formula, symmetry, method, enthalpy of formation [eV per atom], experiment
Nd₇Sc₈ThO₂₄, "Pm, #6", r2SCAN, -3.76, -
CsY₃Sb₂Te₂, "R-3m, #166", r²SCAN+rVV10, -1.53, -
Pb₂InTe₂Br, "Cmcm, #63", r²SCAN+rVV10, -0.53, -
Th₂Ir₂Pt₄Ga, "C2, #5", r2SCAN, -0.95, -
Ba₂SrLaRu₂Nb₂O₁₂, "P4₂/nnm, #134", r2SCAN, -2.74, -
Cs₃Pd₄PbSn, "Cm, #8", r²SCAN+rVV10, -0.27, -
Be₇H₄Te₅, "P3, #143", r²SCAN+rVV10, -0.31, -
WS₄, "C2/c, #15", r²SCAN+rVV10, -0.31, -
TiTa₂CO₂, "Amm2, #38", r2SCAN, -1.66, -
Mg₃V₃O₈, "R-3m, #166", r2SCAN, -2.81, -
Li₁₇Zn₁₅N₁₆, "Cmm2, #35", r2SCAN, -0.37, -
KTi12Sn2Bi4Sb8, Pmm2, r²SCAN+rVV10, -0.40, -
La₂YThN₄, "P2/m, #10", r2SCAN, -1.71, -
RaNiO₃, "P6₃/mmc, #194", r²SCAN+U, -1.82, -
Mg₁₇AlTe₁₈, "P2/m, #10", r2SCAN, -0.99, -
NiAlO(AsO₄), "P-1, #2", r²SCAN+U, -2.03, -
Sb2O5, C2221, HSE06, -1.24, Sb2O5 (C2/c): formation enthalpy = -971.9 kJ/mol (298 K)
NaBaPd, "Pnma, #62", r2SCAN, -0.32, -
Ir₅HgPb₂Sn₄, "P-3m1, #164", r2SCAN, -0.07, -
W3NiGa2C, Fd-3m, PBEsol, -0.15, -
CsBiO₂, "C2/c, #15", r2SCAN, -1.45, -
BaZnAl₄Si₂, "P4/mmm, #123", r2SCAN, -0.20, -
Mo6Ni16As7, Fm-3m, r2SCAN, -0.18, -
RbY₂Th₆Al₁₄Te₂, "R-3m, #166", r2SCAN, -0.66, -